Computed values

HSE06-D3(BJ)//r²SCAN+rVV10 run on amorphous SiO2 surface with 4.1 OH groups per square nanometer, reaction O-H* + SiH3(NiPr2) → O-SiH2(NiPr2)* + H2 (first ligand exchange), 1.45 nm² cell (remark: not checked against measurements; one patch of a glass that a learned potential made) finished: adsorption energy E_ads of the reactant (negative = exothermic) = -1.17 eV